Formula & Case & Method & Remark & r‡(Mo–O) for the reacting atoms [angstrom] & r‡(Mo–C) for the reacting atoms [angstrom] \\
\hline
bare TiN(100) surface & reaction [CH3O]* + Mo(CO)6 → [CH3O]Mo(CO)5* + CO at a full inhibitor layer of trimethoxy(propyl)silane (bound by Si(nPr)(OMe)3 → SiC5H13O2* + CH3O*; 1.7 per nm²), slab cell with a surface area of 1.78 nm² & r²SCAN+rVV10 & an unconfirmed saddle & 3.76 & 2.91 \\